Mg₂RuH₆ (R3̄) by r2SCAN meta-GGA -> Raman scattering efficiency of the strongest peak in the 1800–2800 cm⁻¹ range 1263.8 10⁻⁹ per cm and steradian